First-principles data

At the harmonic transition-state theory on RPBE//rev-vdW-DF2 level, the reaction AlH(N(CH3)2)2* → AlH(N(CH3)2)* + N(CH3)2* on Al/Cu-terminated θ-CuAl2(101) shows a log10 of the forward rate constant in s⁻¹ (200 °C) of 9.9, a log10 of the forward rate constant in s⁻¹ (300 °C) of 10.7, a log10 of the forward rate constant in s⁻¹ (400 °C) of 11.2, a log10 of the backward rate constant in s⁻¹ (300 °C, per site at unit coverages) of 9.8 and a log10 of the reaction probability per collision from the gas (300 °C) of -1.9.
At the r²SCAN level, a pair made of N in an interstitial position and a P-for-Si substitution in 4H-silicon carbide (4H polytype, charge +1, C1 symmetry, local vibrational mode: the 2nd highest of 4, mainly a stretch of C-P) shows a harmonic wavenumber of 1028 cm-1 and a harmonic wavenumber (¹³C in place of ¹²C at a C 1.36 Å from the defect's N) of 997 cm-1.
At the LAK level, La_Hf in the TiN(001)–m-HfO₂(010)–TiN(001) capacitor stack with 7.5 surplus O per nm² (within the monoclinic HfO₂ layer, d = 5.7 Å from the electrode's outermost plane, interface 1, 7 O neighbours, 9.4×10¹³ cm^-2) (remark: one site in one model; not checked against measurements) shows a formation energy at the electrode's Fermi level (against double hcp La and hcp Hf) of 2.47 eV.
According to harmonic transition-state theory on optB88-vdW//rev-vdW-DF2, the reaction Si3H8* → SiH3SiHSiH3* + H* on Ni/Si-terminated NiSi(111) precovered with 2.6 PF3 per nm² (1.16 nm² cell) (remark: the same calculation in rev-vdW-DF2 missed its lab check on clean surfaces' barriers; any barrier to entering the layer is left out) has a log10 of the reaction probability per collision from the gas (300 °C, if the layer doesn't block it) of -2.6.
At the DD-RSH-CAM level, a Pb-for-In substitution in cubic InAl₃P₄ [P4̄3m] (ordered phase of the alloy) (remark: spin-orbit coupling matters here, and is left out; a lower state may be missing; this method missed its lab check) shows a transition level above valence band (+1/0) of 1.96 eV, a transition level below conduction band (+1/0) of 0.59 eV, a transition level above valence band (0/-1) of 2.35 eV and a transition level below conduction band (0/-1) of 0.19 eV.
At the RPBE//r²SCAN+rVV10 level, the reaction O-H* + InCp → O-In* + CpH (first ligand exchange) on a-InGaZnO₄ slab with a surface OH concentration of 6.9 per nm² (lateral cell size 1.16 nm²) (remark: not checked against measurements; a ligand has slipped in that state; one patch of a glass that a learned potential made) shows an adsorption energy before reaction (negative if bound) of 0.69 eV.
According to HSE06 on r²SCAN geometries, an O atom (bonded to 1 In and 2 Ga; to 2 In and 2 Ga without the defect; 2.54 Å from the defect) at an O vacancy holding two H (charge 0; as two H on metals; the missing O was bonded to 3 In and 1 Ga; nearest metals In at 1.9 Å, In at 2.1 Å, Ga at 2.4 Å, In at 2.5 Å and In at 3.9 Å) in amorphous In-Ga oxide (In:Ga = 1:1) (remark: such values missed their lab check; a learned potential made the glass) has a quadrupole coupling C_Q of ¹⁷O of -4.17 MHz.
At the rev-vdW-DF2 level, the surface reaction SiH₂I₂_ad → SiH₂I_ad + I_ad on Si-terminated NbSi₂(101̄2) in the presence of 16.9 coadsorbed Nb per nm² (lateral cell area: 1.53 nm²) (remark: this method missed its lab check on clean surfaces' barriers; the layer has a lower arrangement that the search missed; the surface itself rearranges; the layer rearranges into a lower form than its reference; the layer is metastable; no saddle, as the path falls straight to the products; a reactant or product has no intact minimum; further bonds break past the saddle) shows an energy of the proposed path's top relative to the gas-phase reactant of -1.27 eV.
At the r²SCAN level, a Pd-for-Ta substitution in trigonal tantalum hemicarbide (Ta₂C) [P3̄m1] shows a magnetic moment of Pd of 0 μB, a relaxation volume of -1.5 Å³, a shortest Pd-C distance of 2.32 Å and a shortest Pd-Ta distance of 2.93 Å.
At the r²SCAN molecular dynamics level, the recoil ejection of WF from the surface of (110)-oriented tungsten with 7.1 × 10¹⁴ fluorine atoms/cm² added to its bare surface (WF incl. shared ligands, outward surface-normal recoil of 11.99 eV (one trajectory), 10 W-W, 1 W-F, 1 F-W surface bonds, W 1.55 Å below the top atom, 0.85 nm² cell, 0 K) shows a greatest force pulling the WF back of 4.65 eV/Å, a rise of the WF at the greatest force of 0.790 Å, an angle of its flight from the normal (as the WF comes clear) of 55 degrees, a kinetic energy of its lateral motion (as the WF comes clear) of 0.48 eV, a kinetic energy of its rotation and vibration (as the WF comes clear) of 0.21 eV and a kinetic energy of the slab (as the WF comes clear) of 1.18 eV.
At the r²SCAN level, Se_N at an a-type edge threading dislocation in hexagonal aluminum nitride (AlN) [P6₃mc] (Burgers vector 1/3⟨11-20⟩, line along [0001], glide plane (1-100), core structure: 4 ring, one defect per 10.0 Å of line) shows a distance from Se to its nearest atom (in the bulk, charge +1) of 2.28 Å and a Löwdin charge of Se (in the bulk, charge +1) of -0.15 e.
According to binary-encounter-Bethe (BEB) theory on G0W0 levels//ωB97X-D3(BJ), gaseous Ni(CO)2(PF3) (name: dicarbonyl(trifluorophosphine)nickel) (remark: not checked against measurements) has a total electron-impact ionization cross section at 10 eV of 0.311 Å², a total electron-impact ionization cross section at 12 eV of 0.797 Å², a total electron-impact ionization cross section at 15 eV of 1.52 Å², a total electron-impact ionization cross section at 20 eV of 3.65 Å², a total electron-impact ionization cross section at 30 eV of 8.28 Å² and a total electron-impact ionization cross section at 50 eV of 13.1 Å².